Ni4AlGe (space group Pmc21), neutral Al-on-Ge antisite, 24-atom cell by DFT (r2SCAN) => mean outward relaxation of the nearest neighbours around the defect 0.010 Å, largest host-atom relaxation distance 0.050 Å